Simulation summary

compound, space group, functional, result
Li2InGaSe4, "I-4, tetragonal", DFT (PBEsol), harmonic mean of the directional hole effective masses 0.464 m₀; G_H 15.02 GPa; Young's modulus (Voigt–Reuss–Hill average) 39.51 GPa; stiffness matrix element C11 47.32 GPa; stiffness matrix element C12 25.74 GPa
Y2SSe2, R-3m, r2SCAN+D3(BJ), electron effective mass m* 0.61 m₀
Ti3Ta, "Cmcm, orthorhombic", DFT (PBEsol), mass per unit volume 7.981 g/cc; nearest-neighbor distance averaged over all atoms 2.762 angstrom; lattice parameter along the a axis 6.517 angstrom; length of lattice vector b 9.488 angstrom; lattice parameter c 4.368 angstrom; mean bond length between the Ta site and its 10 nearest neighbours 2.841 angstrom
YScTe, "P4/nmm, tetragonal", DFT (PBEsol), room-temperature resistivity 40 uOhm cm